wurtzite-stannite Cu$_2$Se$_4$SiZn / r2SCAN+rVV10 / ΔH$_f$ -0.48 eV atom⁻¹
Ba2EuMoO6 (Fm-3m) / r2SCAN meta-GGA / ΔH$_f$ -2.91 eV atom⁻¹
F$_2$NaNbO$_2$ (P2$_1$/c, No. 14) / r2SCAN meta-GGA / ΔH$_f$ -3.09 eV atom⁻¹
HLuMoO$_5$ (P2$_1$2$_1$2$_1$, No. 19) / r2SCAN meta-GGA / ΔH$_f$ -2.52 eV atom⁻¹